- Cu2GeTe3 (space group Imm2): r²SCAN B_0 55 GPa